First-principles data

monoclinic Mg<sub>5</sub>Ir<sub>4</sub>Sn (space group C2/m, monoclinic) was studied in DFT (r2SCAN), where its interband part of Im ε(ω) at a photon energy of 3 eV equals 9.8 and its interband part of Im ε(ω) at a photon energy of 5 eV equals 7.8. Within DFT (r2SCAN), tetragonal Sc<sub>2</sub>MgIr<sub>5</sub>B<sub>2</sub> (space group P4/mbm, tetragonal) is found to have an interband part of Im ε(ω) at a photon energy of 0.5 eV of 22, an interband part of Im ε(ω) at a photon energy of 0.75 eV of 14, an interband part of Im ε(ω) at a photon energy of 1 eV of 14, an interband part of Im ε(ω) at a photon energy of 1.25 eV of 14, an interband part of Im ε(ω) at a photon energy of 1.5 eV of 20 and an interband part of Im ε(ω) at a photon energy of 2 eV of 24. rhombohedral MgIn<sub>6</sub>Ga<sub>8</sub> (space group R-3, rhombohedral) was studied in DFT (r2SCAN), where its interband part of Im ε(ω) at a photon energy of 3 eV equals 7.4 and its interband part of Im ε(ω) at a photon energy of 5 eV equals 1.5. monoclinic MgZr<sub>2</sub>S<sub>4</sub> (space group P2/m, monoclinic) was studied in DFT (r2SCAN), where its interband part of Im ε(ω) at a photon energy of 0.5 eV equals 19, its interband part of Im ε(ω) at a photon energy of 0.75 eV equals 5.0, its interband part of Im ε(ω) at a photon energy of 1 eV equals 2.6, its interband part of Im ε(ω) at a photon energy of 1.25 eV equals 1.6, its interband part of Im ε(ω) at a photon energy of 1.5 eV equals 1.0 and its interband part of Im ε(ω) at a photon energy of 2 eV equals 0.51.